At the r2SCAN meta-GGA level, Sn migration by the interstitial mechanism in RuSi [Pm-3m] shows a q_Bader(Sn) at the transition state of 0.24 e, a transition-state tin magnetic moment of 0 Bohr magnetons, a saddle-point relaxation volume of 38.5 Å³, a shortest Sn-Si interatomic distance at the saddle point of 2.31 Å and a shortest Sn-Ru interatomic distance at the saddle point of 2.39 Å.
At the DD-PBE0 on HSE06 geometries level, a Ru substitutional on Zr in monoclinic ZrO₂ (charge -3, spin 1/2, about C1 symmetry, nucleus: Ru with 4 O at 1.98 to 2.13 Å and 2 Zr at 2.68 to 2.79 Å, part of the defect and with the most spin) (remark: not checked against measurements; this charge is never the stable one) shows a quadrupolar coupling constant of ruthenium-101 of 124 MHz.
At the HSE06-D3(BJ)//r²SCAN+rVV10 level, the reaction Si (adatom) + Ga (top layer) → Si (top layer) + Ga (adatom) (incorporation of an adatom) on clean GaSb(110) (1.58 nm² cell) (remark: not checked against measurements) shows an E_inc (negative = favorable) of -0.71 eV.
At the HSE06-D3(BJ)//r²SCAN+rVV10 level, the reaction O-Y(C5H5)2* + H2O → O-Y(C5H5)(OH)* + CpH (co-reactant's ligand exchange; following O-H* + YCp3 → O-Y(C5H5)2* + CpH; the grafted Y is bonded to one O and one OH of the surface) on hydroxylated bixbyite Y2O3(111), with 3.1 bridging OH per nm² (1.94 nm² cell) (remark: r2SCAN+rVV10 missed its lab check on barriers; the barrier may be largely the molecule's release from another site) shows a barrier height referenced to the adsorbed state of 1.22 eV, an E_TS relative to separated reactants of 0.16 eV, a barrier for the back reaction of the adsorbed products of 0.50 eV and a ΔE‡_overall, largest rise from any state to a subsequent one, desorption step included of 1.28 eV.
According to RPBE on r²SCAN+rVV10 geometries, a short-circuited MoN(0001)/ZrO₂(001)/MoN(0001) capacitor with a polar Pca2_1 film and Mo-terminated electrodes (8 cation planes thick, NiAs-type MoN strained to fit the film, abrupt single-domain model, polarization counted from cubic fluorite) (remark: not checked against measurements; the electrode is strained by up to 7.6%) has an out-of-plane electric field E_z inside the film (negative if antiparallel to P) of 5.0 MV/cm.
According to DFT (PBEsol), the band of the antisymmetric Si-Cl stretch of Cl bonded to Si (mixed with the symmetric Si-N stretch of NH bonded to two Si; 2 modes per cell) at the reacting site after the step N-H* + SiCl4 → N-SiCl3* + HCl on β-Si3N4(0001) with 6.0 NH2 and 6.0 NH per nm² (1.5 nm² cell) (remark: not checked against measurements; the product may have lower forms; less sure, as it couples to atoms that were held) has an infrared intensity I_⊥ (per cell, field perpendicular to the surface plane) of 3.1 km/mol.
At the HISS level, an Ag substitutional on Ga in As1 Ga1 (net spin 2 μB at charge 0 and 1 μB at charge -1) (remark: from an extrapolated curve; such barriers missed their lab check, and real ones can be far lower) shows an electron capture barrier E_b (classical, CCD, initial charge state q = 0) of 2.37 eV and a ΔE_b for hole capture, q = -1 (classical, from potential energy curves along the configuration coordinate) of 0.17 eV.
According to r²SCAN+rVV10, the reaction N-H* + Ti(OiPr)4 → N-Ti(OiPr)3* + iPrOH (first ligand exchange) on TiN(111) with a full monolayer of NH in the next-layer N positions (0.93 nm² cell) (remark: this method missed its lab check on barriers; a higher saddle may lie on the way; the path ends above the lowest product, and the step's own rise may be far lower) has a ΔE‡_overall, largest rise from any state to a subsequent one, desorption step included of 0.98 eV.
According to r²SCAN molecular dynamics, the recoil ejection of Ru from the surface of bare Ru(10-10) slab (kick along the outward normal to the Ru atom, which has 8 Ru-Ru bonds to the surface and is outermost, 0.92 nm² cell at 0 K, one trajectory after a recoil of 8.388 eV) has a height gained by the ruthenium atom after 150.46 fs of 3.53 Å and a height gained by the ruthenium atom after 198.46 fs of 4.06 Å.
At the DD-r²SCAN level, a vanadium substitutional on La in hexagonal La₂O₃ [P-3m1, No. 164] (net spin 1 μB at charge +1 and 2 μB at charge 0) shows a ΔQ (+1/0) of 2.48 amu^½ Å and a largest atom displacement on changing charge state, +1/0 of 0.15 Å.
According to r²SCAN on HSE06 geometries, a Sn substitutional on Si next to a Li interstitial defect in low quartz (SiO₂) (charge 0, spin 1/2, about C1 symmetry, nucleus: O with 1 Si at 1.60 Å, 1 Li at 1.83 Å and 1 Sn at 2.11 Å, 2.11 Å from the atom with the most spin) (remark: in a test radical the isotropic part was over 25% off the all-electron value) has an isotropic ¹⁷O hyperfine constant A_iso of -133 MHz and an anisotropic ¹⁷O hyperfine coupling constant b (A∥ = a + 2b) of -26.5 MHz.
According to HSE06 hybrid DFT, C on P's site next to P on In's site in zinc-blende InP [F-43m] (charge 0, spin 1/2, about Cs symmetry, nucleus: P with 4 In at 2.56 to 2.57 Å, 4.33 Å from the atom with the most spin) has an integrated spin magnetization in the atom's Voronoi volume of 0.029 electrons, a s contribution to the site's PAW-sphere spin magnetisation of 0.004 electrons and a l = 1 component of the spin population in the atom's PAW sphere of 0.012 electrons.
According to r2SCAN meta-GGA, a C vacancy near the interface of nitrided SiO₂ on the polar faces of 4H-SiC (3.2 Å into the 4H-SiC from interface 2, the C face, (000-1), of 4H-SiC against nitrided SiO2, at a site bonded to 4 Si) (remark: one site in one model; includes a wider rearrangement of the stack; the carrier is trapped on other atoms nearby; involves a charge that breaks a bond of the interface's own; not converged with the cell's size; the same calculation in HSE06 missed its lab check) has an E_t − E_v (+2/+1), 4H-SiC of 0.51 eV.
According to r2SCAN meta-GGA, a Cr substitutional on Al in rhombohedral LaAlO₃ (net spin 2 μB at charge +1 and 3 μB at charge 0) (remark: such energies were too low in their lab check) has a vertical emission energy for radiative electron capture at charge state +1 of 2.43 eV, a vertical optical transition energy for electron ionization at q = 0 of 4.15 eV, an E_em^vert (h⁺ capture, initial q = 0) of 0.24 eV and a vertical optical ionization energy, hole to the valence band, initial charge state +1 of 1.96 eV.
According to HSE06 on r²SCAN geometries, a Zn atom (bonded to 4 O; 3.85 Å from the defect) at an O vacancy with one H 2.2 Å away (charge -1; as H on metal; the missing O was bonded to 4 Zn; the metals nearest to the vacant site are Zn at 1.6 Å, Zn at 1.6 Å, Zn at 1.9 Å, Zn at 2.3 Å and Zn at 3.4 Å) in amorphous In-Zn-O with In:Zn = 1:5 (remark: such values missed their lab check; a learned potential made the glass; it may ionize in a larger cell; metals trap two of the electrons, and in HSE06 such forms are almost never as stable as charge +1) has a nuclear quadrupole coupling constant C_Q of ⁶⁷Zn of 26.0 MHz.
According to r²SCAN+rVV10, polar orthorhombic (Pca21) HfO₂ with Ho on 12.5% of the cation sites and compensating vacancies on 3.12% of the O sites (stress-free, one quasi-random Hf28Ho4O62 cell, uniform polarization reversal with the polar and spacer layers swapping roles) has a mean anion displacement relative to the cations of 0.485 Å and an effective anion charge averaged over the switching path of -1.96 e.